DFT results

A (100) thin film of AuRbS (thickness ~10 Å, Tl replacing the outermost Au atoms) was studied in DFT-PBE, where its E_vac − E_CBM equals 4.4 eV.
ZnNiMn2 [P4/mmm, #123] was studied in DFT-PBEsol (remark: without LO-TO splitting), where its highest-frequency Γ mode without LO–TO splitting equals 251 cm-1.
Within PBE0@PBE, a neutral C vacancy (site 2 of 3) in 6H-SiC [P63mc] (48-atom cell) is found to have a calculated largest Eg near the Fermi energy of 1.105 eV and a calculated occupied-unoccupied gap of 0.782 eV. Measurements on undoped SiC (6H, P63mc) find a band gap of 3.0 eV (298 K).
A (11-20)-oriented surface of BeK4PAs [R3m, #160] (thickness t = 14.2 Å) was studied in DFT-PBE, where its E_vac − E_CBM equals 2.3 eV.
Cd4TeS3 [P-43m, #215] was studied in DFT-PBE, where its B0 equals 48 GPa.
Within DFT-PBEsol, GeSi2 [Imma, #74] is found to have a unit-cell parameter a of 3.896 Å, a unit-cell parameter b of 11.67 Å, a cell length c of 5.499 Å, a ρ of 3.420 g cm⁻³, a mean nearest-neighbour (NN) spacing of 2.367 Å and a minimum pair distance r_min (H atoms omitted) of 2.350 Å.
Within DFT-PBE, B2 AgMg is found to have a DOS within ~0.4 eV of EF of 0.299 states/eV per atom.
A (110) thin film of AlIr (approximately 11 Å thick) was studied in LDA (VWN), where its DOS within ~0.2 eV of EF equals 0.326 states/eV per atom.
Within rSCAN, MoHfN2 [P-6, #174] (remark: doubtful: it includes the strain energy of another functional's geometry) is found to have a formation energy per atom of -1.3 eV atom⁻¹.
A two-dimensional structure of Sn2TiZrSe8 [P2/m, #10] (number of layers: 1) was studied in PBE+D3(BJ), where its DOS within ~0.2 eV of EF equals 0.222 states/eV per atom.
B20 cobalt monogermanide was studied in mBJ, where its calculated occupied-unoccupied gap equals 0.000 eV.
Within PBE0@PBE, the (010) surface of Y2O3 [Pccn] (6.1 Å film) is found to have a calculated band gap Eg of 5.1 eV. When bulk Y2O3 (cubic, Ia-3) is measured, the band gap is 5.6 eV.
Within rSCAN, nitrogen-site carbon (CN) in calcium diazenide [I4/mmm, #139] (25% C-doped) is found to have a DOS within ~0.4 eV of EF of 0.349 states/eV per atom.
A two-dimensional structure of GaInS2 [R3m, #160] (number of layers: 1) was studied in HSE06@PBE, where its calculated band gap Eg equals 2.8 eV.
Within DFT-r2SCAN, κ-AlFe3C [Pm-3m, #221] (remark: doubtful) is found to have a V/N of 11 A^3/atom.
Within DFT-r2SCAN, Bi substituting for Nb (site 1 of 3) in TaNb5N6 [R32] (5% Bi) is found to have a DOS within ~0.4 eV of EF of 0.099 states/eV per atom.